DFT (r2SCAN) gives monoclinic SrHf(PO4)2 (C2/m) an average electron effective mass of 1.90 m0.

r2SCAN + spin-orbit coupling gives monoclinic K3NaPt2O6 (C2/m) a r2SCAN band gap with spin-orbit coupling of 1.78 eV.

DFT (r2SCAN) predicts that orthorhombic Y7Ge3N2 (Cmmm) has a plasma energy of 3.25 eV, a square root of the mean-square Fermi velocity of 4.33 ×10⁵ m/s, a resistivity–mean free path product (ρλ) of 20.5 ×10⁻¹⁶ Ω m², an ωp,min of 3.02 eV, an ωp,max of 3.47 eV and a resistivity scaling figure of merit ρλ for the best axis of 17.7 ×10⁻¹⁶ Ω m².

DFT (r2SCAN) predicts that tetragonal Cs3Ga4Al5 (I-4m2) has an E_above_hull of 0.0 meV/atom, an E_coh per atom of 2.75 eV atom⁻¹ and a density ρ of 4.19 g/cc.